Calculations on tetragonal SnMg7 (I4/mmm) with r2SCAN yield a computed band gap of 0.00 eV.
Calculations on Cs3Ag2CdBr9 (P-3m1) with r2SCAN+rVV10 yield an interband ε2 (0.5 eV) of 21, an interband ε2 (0.75 eV) of 7.2, an interband ε2 (1 eV) of 6.3, an interband ε2 (1.25 eV) of 2.4, an interband ε2 (1.5 eV) of 1.2 and an interband ε2 (2 eV) of 1.2.
Calculations on tetragonal RuSnMnO6 (P4_2nm) with r2SCAN+U yield an electrons per atom (filled shells, Ru 4d) of 5.8, a band centre from the valence band top (filled shells, Ru 4d) of -3.72 eV, an electrons per atom (filled shells, O 2p) of 4.9 and a band centre from the valence band top (filled shells, O 2p) of -4.28 eV.
With r2SCAN, we obtain for orthorhombic Co6MnSc5 (Immm) an energy of formation of -0.24 eV per atom.
Calculations on monoclinic Mo3K2As4O20 (C2/c) with r2SCAN yield an energy above hull of 7 meV/atom, a cohesive energy of 4.74 eV/atom and a density of 3.77 g/cm³.
With r2SCAN, we obtain for hexagonal La2SrGe6 (P6/mmm) an absorption of a small sphere in water (400 to 700 nm) of 17 μm²/μm³ and an absorption of a small sphere in water (700 to 1350 nm) of 5.7 μm²/μm³.
With r2SCAN, we obtain for monoclinic Zn3AuCu (P2_1/m) a states at the Fermi level of 0.23 per eV per atom.
With r2SCAN+U, we obtain for Ba2Nb3WO12 (R-3m) a bulk over shear modulus of 1.33, a longitudinal sound speed of 5.96 km/s, a transverse sound speed of 3.65 km/s, a mean sound speed of 4.03 km/s, a Debye temperature of 479 K and a minimum lattice thermal conductivity of 1.2 W/(m K).
With r2SCAN+rVV10, we obtain for monoclinic In6ICl5 (C2/m) a volume of 30.6 Å³ per atom.
Calculations on orthorhombic BaP (Pbca) with r2SCAN+rVV10 yield a mean Bader charge (Ba) of 1.29 e and a mean Bader charge (P) of -1.29 e.
With r2SCAN, we obtain for cubic IrTcHf2 (Fm-3m) a unscreened plasma energy of free electrons of 3.49 eV, a lowest plasmon of 14.40 eV, a sunlight absorbed by an opaque piece of 48 %, a daylight through a 10 nm film of 17 % and a mean interband ε2 from 800 to 2500 nm of 22.
Calculations on tetragonal Zn2AuRh (P4/mmm) with r2SCAN yield a unscreened plasma energy of free electrons of 4.84 eV, a least unscreened plasma energy over polarisations of 4.39 eV, a lowest plasmon of 13.17 eV, a sunlight absorbed by an opaque piece of 43 %, a daylight through a 10 nm film of 28 % and a width of hyperbolic range of 0.00 eV.
Calculations on LiZn2F5 (Cmcm) with r2SCAN yield a field gradient Vzz (Li) of 0.062 ×10²¹ V/m², a field gradient's asymmetry (Li) of 0.45, a quadrupole coupling size (Li) of 0.059 MHz, a highest NQR line (Li) of 0.031 MHz, a field gradient Vzz (Zn) of -1.53 ×10²¹ V/m² and a field gradient's asymmetry (Zn) of 0.59.
With r2SCAN, we obtain for trigonal IrRhAlO6 (P-31c) a net moment of 0.32 μB per atom.
With r2SCAN+rVV10, we obtain for rhombohedral La8PSe4S3 (R-3m) a resistivity times mean free path along worst axis of 29.9 ×10⁻¹⁶ Ω m².
Calculations on tetragonal PdMnHf4 (P4/mmm) with r2SCAN yield a net moment of 0.62 μB per atom.